Simulation summary

slab model of the orthorhombic Pbcn ZrO2 (111) surface (free-standing, 3 cation layers), Miller indices referred to a 5.0 × 5.6 × 5.2 Å cell, clean surface / r2SCAN on r2SCAN+rVV10 geometries (remark: not checked against measurements; the Pbcn crystal isn't quite a minimum; it may have no barrier to the lower form; only metastable) / E_surf (mean of both faces) 1.45 J/m2 / E − E(bulk monoclinic P21/c) 854.8 meV per cation / magnitude of the vacuum-level offset between the two faces 0.46 eV
slab model of the orthorhombic Pbcn Hf0.5Zr0.5O2 (111) surface (free-standing, 8 cation layers), clean slab, Hf and Zr on alternating planes, indexed to a 4.9 × 5.7 × 5.2 Å bulk cell / LDA on r2SCAN+rVV10 geometries (remark: not checked against measurements; it may have no barrier to the lower form; only metastable) / E_surf (mean of both faces) 1.51 J/m2 / E − E(bulk monoclinic P21/c) 478.8 meV per cation / magnitude of the vacuum-level offset between the two faces 0.23 eV
T-phase (P42/nmc) HfO2 (001) film with 6 layers of metal ions and vacuum on both sides, Miller indices referred to a 3.6 × 3.6 × 5.2 Å cell, under -3% biaxial strain, clean surfaces / r2SCAN+rVV10 (remark: not checked against measurements; it may have no barrier to the lower form; only metastable) / E_surf (mean of both faces, relative to the equally strained crystal) 1.68 J/m2 / excess energy over the strain-free bulk monoclinic polymorph (P21/c) 670.0 meV per cation / ΔE above the lowest-energy configuration found for the same film 14 meV per cation / magnitude of the vacuum-level offset between the two faces 0.00 eV